orthorhombic BaSrP2F10 (Imm2) by SG4 (remark: doubtful: it includes the strain energy of another functional's geometry) -> formation energy per atom -2.82 eV atom⁻¹